Within DFT-PBEsol, a neutral Zr-site vacancy (site 5 of 5) in Al3Zr12Hf (P4/mmm) (32 atoms per supercell, pure elements as reference) is found to have a defect formation energy of 2.31 eV.

S substituting for Se (site 7 of 7) in Zn4Mg3Se7 (R3m) (1 out of 21) was studied in hybrid DFT (HSE06), where its calculated widest band gap in the vicinity of the Fermi level equals 2.559 eV and its calculated ε(lowest unoccupied) − ε(highest occupied) equals 2.559 eV.

Cu substituting for Cd (site 1 of 2) in ordered Mg0.625Cd0.375S (P-4) (1 out of 6) was studied in DFT-PBEsol, where its total magnetic moment per cell equals 1 μB and its maximum local spin moment equals 0.366 μB.

A (11-20)-oriented surface of MnSc2MgO6 (R-3) (d_slab = 10.5 Å) was studied in CHGNet 0.3.0 (machine-learned potential), where its E_surf equals 0.97 J m-2.

A neutral V vacancy (site 4 of 4) in V8GaC4 (P-1) (26-atom cell) was studied in DFT (r2SCAN), where its DOS within ~0.4 eV of E_F equals 0.664 states/eV per atom.

Within DFT (LDA), a (001)-oriented surface of Sn6Ru4Sc (I-42m) (d_slab = 4.9 Å) (remark: doubtful) is found to have a DOS within ~0.2 eV of E_F of 1.137 states/eV per atom.

Within DFT (r2SCAN), a (001)-oriented surface of AlY3Se2 (Immm) (d_slab = 6.3 Å) (remark: doubtful: the average over energy may be far from the value at the Fermi level itself, and can even change the other way) is found to have a DOS within ~0.2 eV of E_F of 0.364 states/eV per atom.

A neutral Cu-on-Ge antisite in Cu2MnGeS4 (Pmn21) (32-atom cell) was studied in DFT-PBEsol, where its total magnetic moment per cell equals 17 μB and its maximum local spin moment equals 3.788 μB.